r2SCAN run on RbZnP3O9 (space group R32, rhombohedral) finished: enthalpy of formation = -2.31 eV per atom
r2SCAN run on Ba5B4O10F2 (space group C2/c) finished: enthalpy of formation = -3.16 eV per atom
r2SCAN+rVV10 run on Ba2NCl (space group R-3m, rhombohedral) finished: enthalpy of formation = -1.66 eV per atom
r2SCAN+rVV10 run on Ba3Ge2N2 (space group P21/m) finished: enthalpy of formation = -0.81 eV per atom
r2SCAN run on La2ScVS6 (space group P21/c, monoclinic) finished: enthalpy of formation = -2.12 eV per atom
r2SCAN+rVV10 run on Lu2MgSe4 (space group Fd-3m) finished: enthalpy of formation = -1.92 eV per atom
r2SCAN run on Sr2Ca3P4 (space group P21/c) finished: enthalpy of formation = -1.32 eV per atom
r2SCAN run on AgRu(SO4)2 (space group C2/m, monoclinic) finished: enthalpy of formation = -1.16 eV per atom